First-principles data

Zr3W2 intermetallic in I4/mmm, #139
functional: r2SCAN
incompressibility: 123 GPa

NbMoCo6 in P4/mmm
functional: MACE-MPA-0 (machine-learned potential)
incompressibility: 206 GPa

Ti4PdCu intermetallic in Cmmm, #65
functional: PET-OMat-S (machine-learned potential)
incompressibility: 124 GPa

CrOF2 in P4/mmm, #123
functional: MACE-MPA-0 (machine-learned potential)
remark: not the ground state
incompressibility: 80 GPa